Calculated properties

a mean-field microkinetic model on r²SCAN+rVV10//rev-vdW-DF2 (worse than guessing on published processes) predicts that thermally activated (plasma-free) ALD of CoAl on CoAl(110) exposing both Al and Co, exposures in the order CoH(PF3)4, Al(CH3)3, H2 (doses: 10 Pa for 2 s then 100 Pa for 10 s then 100 Pa for 10 s, with 5 s purges) (remark: this model missed its lab check; growth from the precursor alone may be false; the slab's lower magnetic state isn't used; no growth of CoAl, with solid AlP favoured; that may be false, as this functional puts deposition too far uphill; not yet steady) has a net growth per cycle (GPC) of Al at 300 °C of 0.00 atoms/nm² and a net growth per cycle (GPC) of Al at 400 °C of -0.031 atoms/nm². a mean-field microkinetic model on rev-vdW-DF2 (worse than guessing on published processes) predicts that thermal ALD of Ni2Al3 on Al-terminated Ni2Al3(10-11) from Ni(dmap)2, then Al(N(CH3)2)3, then H2 (doses: 10 Pa for 2 s then 100 Pa for 10 s then 100 Pa for 10 s, with 5 s purges, dmap: 1-dimethylamino-2-propoxide) (remark: this model missed its lab check; growth from the precursor alone may be false; the precursor already loosens a ligand as it lands; the model has no sink for the precursor's carbon, so any that stays limits growth; saturation is unsure, as dense layers rebuild the surface; unlimited, CVD-like growth from an endless supply of gas, off the film's composition, with solid C favoured; not yet steady) has a net growth per cycle (GPC) of Al at 300 °C of 1.6 atoms/nm² and a net growth per cycle (GPC) of Ni at 300 °C of 38 atoms/nm².